Calculated properties

Q: What does revTPSS give for cubic NbNiSi [F-43m] (under 3 GPa)?
A: The cell volume per atom is 14.5 Å³/atom.

Q: What does MACE-MPA-0 (machine-learned potential) give for orthorhombic ordered Ta<sub>0.5</sub>Nb<sub>0.5</sub>P [Imm2] (uniaxially strained by -1% along [100])?
A: The cell volume per atom is 15.4 Å³/atom.